Computed values

r2SCAN predicts that In2S2Se (space group I41md) has an electron band mass of 0.28 m₀.
TASK gives Cd₂Hg₂SSe₃ (space group P3m1, trigonal) an electron band mass of 0.08 m₀.
PBEsol gives NaLiMgCl₄ (space group P2/m, monoclinic) an electron band mass of 0.41 m₀.
LDA predicts that ordered In₀.₅Ga₀.₅S (space group Pmn2₁, orthorhombic) has an electron band mass of 0.22 m₀.
PBEsol predicts that Ba₂AgP (space group R-3m, rhombohedral) has an electron band mass of 0.28 m₀.
PBEsol gives CaRhO₆Cl (space group P312, trigonal) (remark: doubtful: two programs disagree under PBEsol) an electron band mass of 2.86 m₀.
PBEsol gives BeZn₃S₃Te (space group P3m1, trigonal) an electron band mass of 0.18 m₀.
MGGAC predicts that Sr₂ThS₄ (space group Cmmm, orthorhombic) has an electron band mass of 0.71 m₀.
HSE06 gives Cs2CdMgI2Br4 (space group I4/mmm) an electron band mass of 0.23 m₀.
r2SCAN+D3(BJ) predicts that Sn₂GeSSe₅ (space group P3m1, trigonal) (remark: doubtful: the gap is so narrow that the bands may be inverted) has an electron band mass of 0.43 m₀.
PBEsol predicts that RbSnInBr5Cl (space group P1) has an electron band mass of 0.88 m₀.
PBEsol predicts that ZrTi₃N₄O₂ (space group Amm2, orthorhombic) (remark: doubtful: it relaxed to a cell whose proportions differ from the given one's by over 8%) has an electron band mass of 0.28 m₀.